Computed values

Crystal; Theory; Remark; Electron barrier height [eV]; Hole barrier height [eV]
1L WSe₂ contacted by ZrSiTe; r2SCAN+rVV10 with HSE06 band edges; this method failed a lab check: a barrier's change between two contacts, against spectra; 1.418; 0.332